1. Si(111) with H termination away from the reaction site, reaction H2O(g) → OH* + H* (dissociative adsorption) at two neighbouring top atoms (bare Si and bare Si), 1.15 nm² cell: HSE06-D3(BJ)//r²SCAN+rVV10 (remark: not checked against measurements) adsorption energy before reaction (negative if bound) -0.77 eV, reaction energy from separated reactants to product -2.80 eV